clean C54-TiSi2(001), reaction [C4H7O]* + Hf(NMe2)4 → NMe2* + [C4H7O]Hf(NMe2)3* (Hf(NMe2)4 = tetrakis(dimethylamido)hafnium) at a full inhibitor layer of butanal (bound by butanal → C4H7O* + H*; 3.8 per nm²), less one molecule per cell,, 1.57 nm² slab cell, gas phase at 10 Pa by transition-state theory on rev-vdW-DF2//r²SCAN+rVV10 (remark: not checked against measurements; an unconfirmed saddle; the product can fall back, so it assumes a further step that takes 1 s; the slab has a lower form; with estimated vibrations) → log10 of the site-normalized net reaction rate in s⁻¹ at 150 °C, with competing channels neglected -18.3, log10 of the site-normalized net reaction rate in s⁻¹ at 250 °C, with competing channels neglected -18.4, log10 of the site-normalized net reaction rate in s⁻¹ at 350 °C, with competing channels neglected -18.5
a-SiO2 (4.1 OH/nm²), reaction [C4H10O2Si]H* + Hf(NMe2)4 → [C4H10O2Si]Hf(NMe2)3* + HNMe2 (Hf(NMe2)4 = tetrakis(dimethylamido)hafnium) at a full inhibitor layer of butyltrihydroxysilane (bound by Si(nBu)(OH)3 + H* → SiC4H11O2* + H2O; 2.8 per nm²), 1.45 nm² slab cell, gas phase at 10 Pa by transition-state theory on rev-vdW-DF2//r²SCAN+rVV10 (remark: not checked against measurements; an upper limit; one patch of a glass that a learned potential made; the slab has a lower form; with estimated vibrations) → log10 of the site-normalized net reaction rate in s⁻¹ at 150 °C, with competing channels neglected 4.1, log10 of the site-normalized net reaction rate in s⁻¹ at 250 °C, with competing channels neglected 4.1, log10 of the site-normalized net reaction rate in s⁻¹ at 350 °C, with competing channels neglected 4.0
a-Ta2O5 (4.7 OH/nm²), reaction O-[C3H9Si]* + MoO2Cl2 → O-MoOCl2(O[C3H9Si])* at a full inhibitor layer of (dimethylamino)trimethylsilane (bound by SiMe3(NMe2) + H* → SiC3H9* + C2H7N; 3.9 per nm²), less one molecule per cell,, 1.27 nm² slab cell, gas phase at 10 Pa by transition-state theory on HSE06-D3(BJ)//r²SCAN+rVV10 (remark: not checked against measurements; one patch of a glass that a learned potential made; the product can fall back, so it assumes a further step that takes 1 s; the slab has a lower form; with estimated vibrations) → log10 of the site-normalized net reaction rate in s⁻¹ at 250 °C, with competing channels neglected -12.3, log10 of the site-normalized net reaction rate in s⁻¹ at 400 °C, with competing channels neglected -10.1, log10 of the site-normalized net reaction rate in s⁻¹ at 550 °C, with competing channels neglected -10.5
a-Al2O3 (7.2 OH/nm²), reaction O-H* + MoO2Cl2 → O-MoO2Cl* + HCl at a full inhibitor layer of methanesulfonic acid (bound by MeSO3H + OH* → CH3SO3* + H2O; 3.6 per nm²), less one molecule per cell,, 1.11 nm² slab cell, gas phase at 10 Pa by transition-state theory on rev-vdW-DF2//r²SCAN+rVV10 (remark: not checked against measurements; one patch of a glass that a learned potential made; the slab has a lower form; with estimated vibrations) → log10 of the site-normalized net reaction rate in s⁻¹ at 250 °C, with competing channels neglected -2.4, log10 of the site-normalized net reaction rate in s⁻¹ at 400 °C, with competing channels neglected -2.0, log10 of the site-normalized net reaction rate in s⁻¹ at 550 °C, with competing channels neglected -1.7
amorphous MoO3 with 4.1 OH per nm² (a model of molybdenum's native oxide), carrying the product of Mo(CO)6 → Mo(CO)5* + CO, reaction Mo(CO)5* + H2 → Mo(CO)5(H2) (which leaves the surface), 1.46 nm² slab cell, gas phase at 10 Pa by transition-state theory on r²SCAN+rVV10 (remark: not checked against measurements; from a constrained structure, not a true saddle; one patch of a glass that a learned potential made; the precursor's own reaction is doubtful; with estimated vibrations) → log10 of the site-normalized net reaction rate in s⁻¹ at 150 °C, with competing channels neglected -3.5, log10 of the site-normalized net reaction rate in s⁻¹ at 250 °C, with competing channels neglected -2.1, log10 of the site-normalized net reaction rate in s⁻¹ at 350 °C, with competing channels neglected -1.1, log10 of the site-normalized net reaction rate in s⁻¹ at 450 °C, with competing channels neglected -0.4
a-HfO2 (6.7 OH/nm²), reaction O-H* + HfCl4 → O-HfCl3* + HCl at a full inhibitor layer of butylamine (bound by BuNH2 + OH* → C4H10N* + H2O; 4.2 per nm²), 1.19 nm² slab cell, gas phase at 10 Pa by transition-state theory on rev-vdW-DF2//r²SCAN+rVV10 (remark: not checked against measurements; from a constrained structure, not a true saddle; one patch of a glass that a learned potential made; the top may be a constrained point on the way into the layer; with estimated vibrations) → log10 of the site-normalized net reaction rate in s⁻¹ at 150 °C, with competing channels neglected -2.3, log10 of the site-normalized net reaction rate in s⁻¹ at 250 °C, with competing channels neglected -2.1, log10 of the site-normalized net reaction rate in s⁻¹ at 350 °C, with competing channels neglected -2.0
a-Si3N4 with an areal density of 4.3 per nm² for NH2 and 4.3 per nm² for NH, reaction N-H* + Ru(PhEt)(Et-chd) → N-Ru(Et-chd)(PhEt·H)* (Ru(PhEt)(Et-chd) = (1-ethyl-1,4-cyclohexadiene)(ethylbenzene)ruthenium) at a full inhibitor layer of acetylacetone (enol) (bound by Hacac + NH2* → C5H7O2* + NH3; 3.4 per nm²), less one molecule per cell,, 1.16 nm² slab cell, gas phase at 10 Pa by transition-state theory on r²SCAN+rVV10 (remark: not checked against measurements; a higher saddle may lie on the way; its edge-sharing tetrahedra may be unusually reactive; one patch of a glass that a learned potential made; the product can fall back, so it assumes a further step that takes 1 s; the slab has a lower form; with estimated vibrations) → log10 of the site-normalized net reaction rate in s⁻¹ at 150 °C, with competing channels neglected -38.3, log10 of the site-normalized net reaction rate in s⁻¹ at 250 °C, with competing channels neglected -34.0, log10 of the site-normalized net reaction rate in s⁻¹ at 350 °C, with competing channels neglected -31.1
a-InGaZnO4 (6.9 OH/nm²), reaction O-H* + Hf(NMe2)4 → O-Hf(NMe2)3* + HNMe2 (Hf(NMe2)4 = tetrakis(dimethylamido)hafnium), 1.16 nm² slab cell, gas phase at 10 Pa by transition-state theory on optB88-vdW//r²SCAN+rVV10 (remark: r2SCAN+rVV10 missed its lab check on sticking probabilities; a lower path may exist; a lower, reacted state exists; one patch of a glass that a learned potential made; the slab has a lower form) → log10 of the site-normalized net reaction rate in s⁻¹ at 150 °C, with competing channels neglected 3.8, log10 of the site-normalized net reaction rate in s⁻¹ at 250 °C, with competing channels neglected 4.1, log10 of the site-normalized net reaction rate in s⁻¹ at 350 °C, with competing channels neglected 4.0, log10 of the site-normalized net reaction rate in s⁻¹ at 450 °C, with competing channels neglected 4.0
clean (0001) facet of Ru, reaction HfCp(NMe2)3 → Hf(C5H5)(NMe2)2* + NMe2* (HfCp(NMe2)3 = (cyclopentadienyl)tris(dimethylamido)hafnium) at a full inhibitor layer of 1,3-dimethylimidazol-2-ylidene (bound by IMe → C5H7N2* + ½ H2; 3.8 per nm²), less one molecule per cell,, 1.57 nm² slab cell, gas phase at 10 Pa by transition-state theory on r²SCAN+rVV10 (remark: not checked against measurements; a product has no bond to the surface, and might desorb; the product can fall back, so it assumes a further step that takes 1 s; with estimated vibrations) → log10 of the site-normalized net reaction rate in s⁻¹ at 150 °C, with competing channels neglected -27.2, log10 of the site-normalized net reaction rate in s⁻¹ at 250 °C, with competing channels neglected -25.8, log10 of the site-normalized net reaction rate in s⁻¹ at 350 °C, with competing channels neglected -24.9
H-terminated Si(100)-(2×1), one H per surface dimer atom, reaction Si-H* + PH3 → Si-PH2* + H2, 1.18 nm² slab cell, gas phase at 10 Pa by transition-state theory on ωB97M-V//r²SCAN+rVV10 (remark: r2SCAN+rVV10 missed its lab check on sticking probabilities; with estimated vibrations) → log10 of the site-normalized net reaction rate in s⁻¹ at 150 °C, with competing channels neglected -26.2, log10 of the site-normalized net reaction rate in s⁻¹ at 250 °C, with competing channels neglected -20.9, log10 of the site-normalized net reaction rate in s⁻¹ at 350 °C, with competing channels neglected -17.3, log10 of the site-normalized net reaction rate in s⁻¹ at 450 °C, with competing channels neglected -14.7
bare Cu(111), reaction Hf(NO3)4 → HfN4O12* (with its ring open) at a full inhibitor layer of butanethiol (bound by BuSH → C4H9S* + ½ H2; 6.1 per nm²), 1.48 nm² cell, gas at 10 Pa by transition-state theory on r²SCAN+rVV10 (remark: not checked against measurements; a higher saddle may lie on the way; a product has no bond to the surface, and might desorb; a surface atom is drawn up, over an unknown barrier; an unconfirmed saddle; with estimated vibrations) → log10 of the site-normalized net reaction rate in s⁻¹ at 150 °C, with competing channels neglected -27.0, log10 of the site-normalized net reaction rate in s⁻¹ at 250 °C, with competing channels neglected -22.1, log10 of the site-normalized net reaction rate in s⁻¹ at 350 °C, with competing channels neglected -18.7
pristine TiN(100), reaction Ru(tmm)(CO)3 → Ru(tmm)(CO)2* + CO* (Ru(tmm)(CO)3 = tricarbonyl(trimethylenemethane)ruthenium) at a full inhibitor layer of trimethoxy(propyl)silane (bound by Si(nPr)(OMe)3 → SiC5H13O2* + CH3O*; 1.7 per nm²), 1.78 nm² slab cell, gas phase at 10 Pa by transition-state theory on r²SCAN+rVV10 (remark: not checked against measurements; its electronic state is in doubt; no saddle was found; the product can fall back, so it assumes a further step that takes 1 s; the products lie above the transition state; with estimated vibrations) → log10 of the site-normalized net reaction rate in s⁻¹ at 150 °C, with competing channels neglected -16.0, log10 of the site-normalized net reaction rate in s⁻¹ at 250 °C, with competing channels neglected -15.6, log10 of the site-normalized net reaction rate in s⁻¹ at 350 °C, with competing channels neglected -15.2
clean (110) facet of W, reaction HfCp(NMe2)3 → C11H22HfN3* + H* (by C-H scission; HfCp(NMe2)3 = (cyclopentadienyl)tris(dimethylamido)hafnium) at a full inhibitor layer of methanethiol (bound by MeSH → CH3S* + ½ H2; 8.1 per nm²), less one molecule per cell,, 1.48 nm² slab cell, gas phase at 10 Pa by transition-state theory on optB88-vdW//r²SCAN+rVV10 (remark: not checked against measurements; a product has no bond to the surface, and might desorb; an unconfirmed saddle; assumes that the H is carried off; the reference layer relaxed to a lower form; with estimated vibrations) → log10 of the site-normalized net reaction rate in s⁻¹ at 150 °C, with competing channels neglected -25.6, log10 of the site-normalized net reaction rate in s⁻¹ at 250 °C, with competing channels neglected -22.0, log10 of the site-normalized net reaction rate in s⁻¹ at 350 °C, with competing channels neglected -19.6
Ge(100)-(2×1), with one H on each dimer atom, reaction GeH4 → GeH3* + H*, 1.28 nm² cell, gas at 10 Pa by transition-state theory on r²SCAN+rVV10 (remark: this method missed its lab check on sticking probabilities; with estimated vibrations) → log10 of the site-normalized net reaction rate in s⁻¹ at 150 °C, with competing channels neglected -18.3, log10 of the site-normalized net reaction rate in s⁻¹ at 250 °C, with competing channels neglected -14.3, log10 of the site-normalized net reaction rate in s⁻¹ at 350 °C, with competing channels neglected -11.5, log10 of the site-normalized net reaction rate in s⁻¹ at 450 °C, with competing channels neglected -9.6
hydroxylated (-111) surface of monoclinic ZrO2, with 4.5 bridging OH groups per nm², reaction O-H* + HfCl4 → O-HfCl3* + HCl at a full inhibitor layer of butanal (bound by butanal + H* → C4H9O*; 3.0 per nm²), 1.33 nm² slab cell, gas phase at 10 Pa by transition-state theory on r²SCAN+rVV10 (remark: not checked against measurements; a lower path may exist; from a constrained structure, not a true saddle; other bonds change too; the top may be a constrained point on the way into the layer; with estimated vibrations) → log10 of the site-normalized net reaction rate in s⁻¹ at 150 °C, with competing channels neglected -3.2, log10 of the site-normalized net reaction rate in s⁻¹ at 250 °C, with competing channels neglected 0.0, log10 of the site-normalized net reaction rate in s⁻¹ at 350 °C, with competing channels neglected 0.7
clean (110) facet of Mo, reaction C2H5S* → C2H5* + S* at a full inhibitor layer of ethanethiol (bound by EtSH → C2H5S* + ½ H2; 5.9 per nm²), 1.54 nm² surface unit cell by transition-state theory on optB88-vdW//r²SCAN+rVV10 (remark: r2SCAN+rVV10 missed its lab check on layers' densities and losses; the loss may only thin the layer; the product can fall back, so it assumes a further step that takes 1 s; the products may lie far above their lowest places) → log10 of the site-normalized net reaction rate in s⁻¹ at 150 °C, with competing channels neglected -2.4, log10 of the site-normalized net reaction rate in s⁻¹ at 250 °C, with competing channels neglected -1.9, log10 of the site-normalized net reaction rate in s⁻¹ at 350 °C, with competing channels neglected -1.6, log10 of the site-normalized net reaction rate in s⁻¹ at 450 °C, with competing channels neglected -1.4
Cu2O(100) with 5.6 bridging OH per nm² (a model of copper's native oxide), reaction O-H* + HfCl4 → O-HfCl3* + HCl at a full inhibitor layer of aniline (bound by aniline + OH* → C6H6N* + H2O; 4.2 per nm²), 1.43 nm² cell, gas at 10 Pa by transition-state theory on HSE06-D3(BJ)//r²SCAN+rVV10 (remark: not checked against measurements; with estimated vibrations) → log10 of the site-normalized net reaction rate in s⁻¹ at 150 °C, with competing channels neglected -15.6, log10 of the site-normalized net reaction rate in s⁻¹ at 250 °C, with competing channels neglected -12.6, log10 of the site-normalized net reaction rate in s⁻¹ at 350 °C, with competing channels neglected -10.6